- CsLiCdS<sub>2</sub> (I-4m2): r²SCAN+rVV10 volume 25.2 Å³ per atom
- AgGeSb<sub>2</sub>Te<sub>5</sub> (P3m1): r²SCAN+rVV10 formation energy -0.03 eV per atom
- Zn<sub>2</sub>P<sub>2</sub>Se<sub>6</sub> (R-3): HSE06+D3 calculated band gap 2.37 eV
- Tl<sub>2</sub>AlBS<sub>4</sub> (C2): DFT (r2SCAN) density 4.93 g/cm³, energy above competing phases 71 meV/atom, cohesive energy 3.95 eV/atom
- Mg<sub>2</sub>Au<sub>3</sub>PaO<sub>6</sub> (C2/m): DFT (r2SCAN) electronic permittivity by r2SCAN 6.24
- Ca2H3Br (P63/mmc): DFT (r2SCAN) density 3.01 g/cm³, cohesive energy 3.17 eV/atom
- NV⁻ colour centre in diamond with strain components (+2%, +0.6%, 0%): r²SCAN hyperfine tensor dipolar coupling b of ¹³C at C1 28.9 MHz
- ZrVAs (P-62m): DFT (r2SCAN) volume 16.8 Å³ per atom